Q: What does B3LYP-D4/C-PCM with no outer waters give for [Ge(C6H4NO2)(OH)5]²⁻(aq) (octahedral, singlet, ligand bound by 1 carboxyl O; ligand, in any protonation state: picolinate)?
A: The distance from the most positive H to its bonded O atom is 0.968 angstrom, the ZPE correction is 418.1 kJ/mol and the coordination number of Ge is 6.

Q: What does B3LYP-D4/C-PCM with no outer waters give for aqueous-phase [Au(SO4)(OH)(H2O)2] (square planar, singlet, ligand bound by 1 sulfuryl O; ligand, in any protonation state: sulfate)?
A: The distance from the most positive H to its bonded O atom is 0.978 angstrom, the ZPE correction is 216.3 kJ/mol and the coordination number of Au is 4.